Relaxed structures from a DFT study of O on P's site at the Ga core of the Lomer edge dislocation in GaP (F-43m)

They can include metastable forms and reference structures, such as a clean host or a free molecule. Learned potentials proposed many of the starting structures, and made any amorphous part.

The defect in the dipole's cell (Ga280OP279, net moment 1 μB), relaxed in r2SCAN:
560
Lattice="19.1433 -19.3605 -1.9294 19.1434 19.3605 1.9258 0 0 15.4207" pbc="T T T"
Ga 19.17 -17.297 -0.003
P 17.374 -15.854 -0.001
P 21.188 -15.916 -0.004
Ga 19.657 -11.759 -0.001
Ga 23.492 -11.803 -0.004
Ga 15.909 -11.672 0.001
Ga 12.146 -11.513 0.002
P 25.489 -10.459 -0.005
P 21.594 -10.38 -0.002
P 10.207 -10.257 0.003
P 14.076 -10.263 0.004
P 17.815 -10.327 0
Ga 8.314 -6.393 -0.014
Ga 12.122 -6.439 0.021
Ga 15.849 -6.286 -0.011
Ga 19.585 -6.213 -0.003
Ga 23.45 -6.201 -0.004
Ga 27.382 -6.133 -0.004
Ga 31.317 -6.134 -0.004
P 10.242 -5.14 0
P 6.47 -5.018 -0.004
P 13.914 -5 0.009
P 17.639 -4.83 0
P 21.459 -4.82 -0.003
P 25.354 -4.77 -0.003
P 33.342 -4.771 -0.004
P 29.349 -4.676 -0.003
Ga 9.043 -1.216 -0.034
Ga 5.353 -0.784 0
Ga 15.099 -0.777 0.009
Ga 1.479 -0.709 -0.001
Ga 18.945 -0.709 0.001
Ga 22.833 -0.665 -0.001
Ga 35.87 -0.665 -0.004
Ga 26.774 -0.579 -0.003
Ga 31.925 -0.579 -0.003
P 18.787 -18.642 1.925
Ga 17.591 -14.499 1.927
Ga 21.395 -14.547 1.923
P 23.407 -13.202 1.921
P 19.547 -13.126 1.926
P 15.837 -12.993 1.929
Ga 10.204 -8.972 1.932
Ga 14.072 -8.975 1.933
Ga 17.814 -8.982 1.924
Ga 21.599 -8.99 1.924
Ga 25.484 -9.026 1.923
Ga 29.35 -9.033 1.922
P 8.286 -7.686 1.917
P 12.141 -7.718 1.943
P 15.932 -7.606 1.922
P 19.685 -7.583 1.925
P 23.53 -7.608 1.924
P 27.413 -7.571 1.923
Ga 10.226 -3.89 1.947
Ga 6.59 -3.703 1.919
Ga 17.473 -3.478 1.932
Ga 21.292 -3.447 1.927
Ga 25.233 -3.368 1.926
Ga 33.47 -3.369 1.923
Ga 29.351 -3.236 1.924
P 8.48 -2.426 1.909
P 11.985 -2.441 1.898
P 4.929 -2.122 1.924
P 15.501 -2.129 1.928
P 19.288 -2.059 1.928
P 23.148 -2.029 1.926
P 35.556 -2.029 1.923
P 27.157 -1.925 1.925
P 31.545 -1.925 1.925
Ga 7.875 1.837 1.922
Ga 12.525 1.777 1.892
Ga 3.89 2.018 1.925
Ga 16.523 2.014 1.924
Ga 20.389 2.064 1.925
Ga 24.161 2.125 1.925
Ga 34.539 2.125 1.925
Ga 27.699 2.565 1.927
Ga 31.001 2.565 1.926
P 10.208 2.979 1.917
P 5.999 3.327 1.92
P 14.395 3.294 1.898
P 18.368 3.442 1.924
P 22.183 3.508 1.925
P 25.756 3.769 1.926
P 32.944 3.769 1.927
P 29.35 4.114 1.927
Ga 8.269 7.419 1.924
Ga 12.144 7.42 1.922
Ga 16.062 7.553 1.922
Ga 19.897 7.598 1.924
Ga 23.653 7.697 1.925
Ga 27.412 7.849 1.926
P 10.206 8.881 1.923
P 14.067 8.9 1.923
P 17.959 8.976 1.923
P 21.739 9.029 1.924
P 25.487 9.108 1.923
Ga 19.965 13.144 1.924
Ga 23.69 13.055 1.922
Ga 16.103 13.157 1.925
P 18.091 14.538 1.925
P 21.908 14.526 1.924
Ga 13.853 -3.728 1.959
Ga 23.493 -11.804 3.85
P 25.49 -10.46 3.85
Ga 31.317 -6.134 3.85
P 6.467 -5.015 3.845
Ga 8.998 -1.18 3.842
Ga 11.417 -1.177 3.825
P 7.428 0.519 3.848
P 12.994 0.512 3.843
Ga 10.21 4.455 3.847
Ga 6.154 4.716 3.848
Ga 14.248 4.697 3.833
P 8.249 5.968 3.848
P 12.165 5.967 3.846
P 16.14 6.144 3.842
Ga 25.5 10.404 3.848
P 23.616 11.741 3.85
Ga 19.166 -17.296 3.853
P 17.372 -15.852 3.855
P 21.182 -15.912 3.853
Ga 19.657 -11.758 3.853
Ga 15.911 -11.671 3.858
Ga 12.146 -11.51 3.858
P 21.596 -10.38 3.852
P 10.205 -10.257 3.86
P 14.078 -10.263 3.861
P 17.815 -10.324 3.854
Ga 8.295 -6.414 3.856
Ga 12.126 -6.422 3.865
Ga 15.879 -6.311 3.864
Ga 19.6 -6.218 3.855
Ga 23.459 -6.204 3.853
Ga 27.385 -6.133 3.851
P 10.213 -5.168 3.865
P 13.96 -5.03 3.88
P 17.661 -4.838 3.857
P 21.473 -4.824 3.854
P 25.362 -4.77 3.853
P 33.341 -4.771 3.85
P 29.352 -4.676 3.851
Ga 5.322 -0.783 3.853
Ga 15.099 -0.789 3.853
Ga 1.466 -0.708 3.854
Ga 18.954 -0.708 3.855
Ga 22.84 -0.665 3.854
Ga 35.864 -0.665 3.851
Ga 26.778 -0.579 3.853
Ga 31.923 -0.579 3.853
P 3.52 0.673 3.853
P 16.896 0.67 3.852
P 20.774 0.72 3.854
P 24.652 0.8 3.853
P 34.05 0.799 3.853
P 28.231 1.29 3.855
P 30.469 1.29 3.854
Ga 18.16 4.81 3.85
Ga 21.967 4.865 3.852
Ga 25.657 5.09 3.854
Ga 33.043 5.089 3.855
Ga 29.35 5.359 3.855
P 20.007 6.232 3.851
P 23.722 6.372 3.852
P 27.418 6.57 3.855
P 31.282 6.569 3.856
Ga 14.073 10.333 3.851
Ga 17.954 10.366 3.851
Ga 21.735 10.369 3.851
P 12.144 11.788 3.852
P 16.025 11.75 3.851
P 19.868 11.773 3.851
Ga 18.271 15.914 3.852
Ga 22.097 15.883 3.851
P 20.279 17.301 3.852
P 18.785 -18.642 5.781
Ga 17.591 -14.497 5.783
Ga 21.392 -14.543 5.781
P 23.405 -13.199 5.779
P 19.544 -13.12 5.785
P 15.837 -12.991 5.786
Ga 10.207 -8.967 5.787
Ga 14.073 -8.972 5.788
Ga 17.825 -8.993 5.788
Ga 21.604 -8.992 5.781
Ga 25.486 -9.027 5.778
P 8.275 -7.701 5.786
P 12.144 -7.709 5.79
P 15.947 -7.622 5.794
P 19.692 -7.587 5.783
P 23.535 -7.61 5.78
P 27.415 -7.571 5.778
Ga 10.208 -3.878 5.782
Ga 6.573 -3.71 5.775
Ga 13.842 -3.709 5.797
Ga 17.474 -3.48 5.783
Ga 21.295 -3.448 5.781
Ga 25.235 -3.369 5.781
Ga 33.468 -3.369 5.778
Ga 29.351 -3.237 5.779
P 8.453 -2.426 5.768
P 11.963 -2.427 5.757
P 4.916 -2.124 5.778
P 15.501 -2.126 5.781
P 19.289 -2.06 5.782
P 23.15 -2.029 5.782
P 35.552 -2.03 5.778
P 27.158 -1.925 5.78
P 31.544 -1.925 5.78
Ga 7.857 1.84 5.774
Ga 12.548 1.844 5.765
Ga 3.882 2.021 5.78
Ga 16.53 2.018 5.777
Ga 20.394 2.067 5.781
Ga 24.164 2.126 5.781
Ga 34.537 2.126 5.781
Ga 27.699 2.567 5.783
Ga 31 2.567 5.782
P 10.207 2.987 5.774
P 5.989 3.335 5.778
P 14.421 3.329 5.772
P 18.374 3.445 5.78
P 22.187 3.512 5.782
P 25.757 3.772 5.782
P 32.943 3.771 5.783
P 29.35 4.117 5.783
Ga 8.269 7.417 5.777
Ga 12.145 7.417 5.775
Ga 16.057 7.543 5.774
Ga 19.896 7.597 5.779
Ga 23.652 7.697 5.779
Ga 27.41 7.849 5.784
P 10.207 8.879 5.778
P 14.066 8.898 5.777
P 17.955 8.97 5.777
P 21.738 9.029 5.779
P 25.486 9.11 5.777
Ga 19.962 13.143 5.779
Ga 23.689 13.058 5.776
Ga 16.102 13.157 5.779
P 18.088 14.537 5.779
P 21.902 14.524 5.778
Ga 19.167 -17.297 7.708
P 17.373 -15.853 7.71
P 21.184 -15.913 7.708
Ga 19.655 -11.754 7.716
Ga 23.492 -11.803 7.708
Ga 15.91 -11.669 7.714
Ga 12.146 -11.508 7.715
P 25.489 -10.459 7.707
P 21.594 -10.379 7.711
P 10.206 -10.253 7.716
P 14.078 -10.26 7.716
P 17.812 -10.319 7.724
Ga 8.296 -6.411 7.713
Ga 12.123 -6.418 7.714
Ga 15.871 -6.304 7.721
Ga 19.598 -6.217 7.71
Ga 23.458 -6.204 7.708
Ga 27.385 -6.134 7.706
Ga 31.317 -6.134 7.705
P 10.213 -5.161 7.708
P 6.462 -5.019 7.703
P 13.951 -5.017 7.727
P 17.659 -4.837 7.711
P 21.472 -4.823 7.709
P 25.361 -4.77 7.708
P 33.341 -4.771 7.706
P 29.351 -4.676 7.707
Ga 8.988 -1.176 7.687
Ga 11.408 -1.162 7.664
Ga 5.315 -0.785 7.704
Ga 15.098 -0.783 7.701
Ga 1.462 -0.709 7.708
Ga 18.954 -0.708 7.708
Ga 22.839 -0.665 7.709
Ga 35.863 -0.665 7.706
Ga 26.778 -0.579 7.708
Ga 31.922 -0.579 7.708
P 7.419 0.522 7.702
P 12.992 0.521 7.694
P 3.516 0.673 7.708
P 16.897 0.673 7.707
P 20.774 0.72 7.709
P 24.652 0.8 7.709
P 34.049 0.799 7.708
P 28.231 1.29 7.71
P 30.469 1.29 7.708
Ga 10.208 4.46 7.698
Ga 6.151 4.719 7.706
Ga 14.254 4.711 7.704
Ga 18.161 4.809 7.708
Ga 21.97 4.869 7.71
Ga 25.657 5.091 7.711
Ga 33.042 5.091 7.711
Ga 29.35 5.361 7.711
P 8.247 5.971 7.706
P 12.165 5.971 7.705
P 16.146 6.151 7.708
P 20.008 6.232 7.708
P 23.725 6.378 7.711
P 27.417 6.571 7.712
P 31.282 6.572 7.713
Ga 10.208 10.327 7.705
Ga 14.073 10.332 7.705
Ga 17.952 10.364 7.704
Ga 21.734 10.37 7.706
Ga 25.491 10.395 7.71
P 16.024 11.75 7.706
P 23.615 11.742 7.704
P 12.144 11.788 7.707
P 19.865 11.772 7.705
Ga 18.266 15.913 7.707
Ga 22.087 15.881 7.706
P 20.271 17.301 7.707
P 18.79 -18.643 9.636
Ga 17.592 -14.499 9.639
Ga 21.396 -14.547 9.636
P 23.407 -13.201 9.635
P 19.547 -13.126 9.639
P 15.837 -12.994 9.64
Ga 10.206 -8.966 9.643
Ga 14.071 -8.97 9.644
Ga 21.597 -8.989 9.639
Ga 25.482 -9.025 9.635
Ga 29.349 -9.031 9.633
P 12.142 -7.709 9.639
P 19.682 -7.58 9.641
P 23.528 -7.607 9.637
P 27.412 -7.57 9.634
Ga 10.218 -3.88 9.625
Ga 6.571 -3.713 9.629
Ga 17.475 -3.479 9.635
Ga 21.292 -3.447 9.636
Ga 25.232 -3.368 9.636
Ga 33.468 -3.369 9.634
Ga 29.35 -3.237 9.635
P 8.459 -2.433 9.614
P 11.974 -2.423 9.604
P 4.919 -2.123 9.634
P 15.505 -2.123 9.63
P 19.287 -2.057 9.637
P 23.147 -2.029 9.637
P 35.554 -2.03 9.634
P 27.156 -1.925 9.636
P 31.544 -1.926 9.635
Ga 7.86 1.839 9.626
Ga 12.536 1.836 9.615
Ga 3.884 2.02 9.634
Ga 16.526 2.014 9.635
Ga 20.39 2.064 9.637
Ga 24.161 2.125 9.637
Ga 34.538 2.125 9.636
Ga 27.698 2.566 9.638
Ga 31 2.566 9.636
P 10.207 2.989 9.63
P 5.992 3.334 9.635
P 14.412 3.321 9.641
P 18.369 3.442 9.637
P 22.183 3.509 9.637
P 25.755 3.77 9.638
P 32.943 3.769 9.637
P 29.349 4.115 9.637
Ga 8.269 7.42 9.633
Ga 12.145 7.421 9.632
Ga 16.063 7.554 9.633
Ga 19.898 7.599 9.634
Ga 23.656 7.702 9.642
Ga 27.412 7.852 9.639
P 10.207 8.882 9.634
P 14.067 8.901 9.634
P 17.96 8.977 9.634
P 21.74 9.031 9.634
P 25.491 9.116 9.647
Ga 19.96 13.141 9.634
Ga 23.685 13.055 9.633
Ga 16.101 13.156 9.634
P 18.086 14.536 9.635
P 21.899 14.523 9.633
Ga 17.805 -8.971 9.654
P 8.296 -7.669 9.663
P 15.92 -7.588 9.669
Ga 13.855 -3.71 9.653
Ga 11.331 -1.051 11.37
Ga 19.17 -17.297 11.564
P 17.375 -15.855 11.565
P 21.188 -15.916 11.563
Ga 19.657 -11.759 11.565
Ga 23.492 -11.803 11.562
Ga 15.909 -11.672 11.568
Ga 12.146 -11.513 11.568
P 25.489 -10.459 11.561
P 21.594 -10.38 11.564
P 10.208 -10.257 11.568
P 14.076 -10.263 11.569
P 17.814 -10.327 11.569
Ga 8.335 -6.365 11.594
Ga 12.126 -6.429 11.562
Ga 15.823 -6.257 11.603
Ga 19.581 -6.212 11.569
Ga 23.448 -6.201 11.565
Ga 27.381 -6.133 11.562
Ga 31.316 -6.134 11.561
P 10.27 -5.097 11.594
P 6.468 -5.022 11.555
P 13.884 -4.948 11.629
P 17.634 -4.826 11.57
P 21.456 -4.82 11.566
P 25.353 -4.77 11.564
P 33.342 -4.771 11.561
P 29.348 -4.676 11.561
Ga 8.93 -1.226 11.563
Ga 5.32 -0.785 11.561
Ga 15.1 -0.797 11.554
Ga 1.468 -0.709 11.564
Ga 18.941 -0.709 11.565
Ga 22.832 -0.665 11.565
Ga 35.866 -0.665 11.562
Ga 26.773 -0.579 11.564
Ga 31.924 -0.579 11.563
P 7.43 0.527 11.564
P 13.002 0.501 11.581
P 3.523 0.673 11.564
P 16.887 0.67 11.567
P 20.765 0.716 11.566
P 24.646 0.798 11.565
P 34.052 0.798 11.563
P 28.23 1.289 11.565
P 30.468 1.288 11.563
Ga 10.211 4.463 11.558
Ga 6.155 4.719 11.563
Ga 14.256 4.718 11.562
Ga 18.161 4.812 11.563
Ga 21.967 4.866 11.564
Ga 25.658 5.09 11.565
Ga 33.043 5.088 11.565
Ga 29.35 5.358 11.565
P 8.249 5.971 11.561
P 12.166 5.974 11.56
P 16.148 6.156 11.561
P 20.009 6.233 11.562
P 23.723 6.372 11.565
P 27.418 6.569 11.566
P 31.283 6.568 11.566
Ga 14.073 10.334 11.562
Ga 17.955 10.368 11.562
Ga 21.736 10.368 11.562
Ga 25.509 10.415 11.576
P 23.617 11.74 11.561
P 12.143 11.789 11.563
P 16.025 11.751 11.563
P 19.869 11.774 11.563
Ga 18.267 15.913 11.563
Ga 22.089 15.88 11.561
P 20.273 17.3 11.562
P 18.797 -18.644 13.49
Ga 17.592 -14.499 13.493
Ga 21.396 -14.547 13.49
P 23.407 -13.2 13.489
P 19.547 -13.126 13.492
P 15.836 -12.994 13.495
Ga 10.21 -8.97 13.496
Ga 14.066 -8.974 13.497
Ga 17.817 -8.985 13.493
Ga 21.599 -8.99 13.491
Ga 25.483 -9.026 13.489
Ga 29.349 -9.031 13.488
P 8.287 -7.692 13.492
P 12.142 -7.706 13.498
P 15.932 -7.613 13.497
P 19.684 -7.583 13.493
P 23.529 -7.608 13.491
P 27.412 -7.57 13.489
Ga 10.366 -3.801 13.528
Ga 6.607 -3.733 13.481
Ga 17.378 -3.481 13.496
Ga 21.251 -3.445 13.492
Ga 25.217 -3.368 13.491
Ga 33.472 -3.368 13.489
Ga 29.347 -3.237 13.49
P 8.521 -2.465 13.482
P 4.965 -2.126 13.492
P 15.352 -2.122 13.499
P 19.214 -2.065 13.493
P 23.119 -2.032 13.492
P 35.562 -2.03 13.489
P 27.145 -1.926 13.491
P 31.546 -1.926 13.49
Ga 7.874 1.844 13.494
Ga 12.545 1.844 13.495
Ga 3.89 2.02 13.492
Ga 16.528 2.019 13.493
Ga 20.39 2.066 13.492
Ga 24.161 2.125 13.492
Ga 34.539 2.124 13.491
Ga 27.699 2.565 13.493
Ga 31.001 2.565 13.491
P 10.212 2.991 13.485
P 5.999 3.331 13.491
P 14.417 3.327 13.488
P 18.371 3.445 13.49
P 22.184 3.509 13.491
P 25.756 3.769 13.492
P 32.944 3.768 13.492
P 29.35 4.114 13.492
Ga 8.27 7.42 13.49
Ga 12.144 7.422 13.489
Ga 16.062 7.554 13.489
Ga 19.897 7.598 13.49
Ga 23.652 7.697 13.491
Ga 27.412 7.849 13.493
P 10.206 8.882 13.489
P 14.067 8.901 13.49
P 17.96 8.976 13.49
P 21.739 9.03 13.49
P 25.487 9.107 13.493
Ga 19.966 13.144 13.491
Ga 23.689 13.051 13.488
Ga 16.103 13.157 13.491
P 18.091 14.537 13.491
P 21.909 14.525 13.491
Ga 13.595 -3.609 13.569
O 11.923 -2.668 13.729
Ga 11.473 -1.367 15.273
P 12.972 0.428 15.356
P 7.483 0.505 15.413
P 3.543 0.668 15.418
P 16.897 0.672 15.418
P 20.768 0.716 15.418
P 24.648 0.798 15.418
P 34.054 0.798 15.418
P 28.231 1.288 15.42
P 30.469 1.289 15.419
Ga 10.209 4.46 15.418
Ga 6.154 4.719 15.418
Ga 14.256 4.714 15.415
Ga 18.16 4.811 15.419
Ga 21.967 4.866 15.418
Ga 25.657 5.089 15.42
Ga 33.043 5.088 15.42
Ga 29.35 5.358 15.42
P 8.249 5.971 15.416
P 12.165 5.972 15.415
P 16.147 6.154 15.416
P 20.008 6.232 15.418
P 23.723 6.372 15.418
P 27.418 6.568 15.42
P 31.283 6.568 15.421
Ga 14.073 10.334 15.418
Ga 17.955 10.367 15.417
Ga 21.735 10.368 15.418
Ga 25.498 10.402 15.417
P 23.616 11.74 15.417
P 12.143 11.789 15.418
P 16.025 11.751 15.418
P 19.869 11.774 15.418
Ga 18.279 15.914 15.418
Ga 22.116 15.883 15.418
P 20.294 17.299 15.418
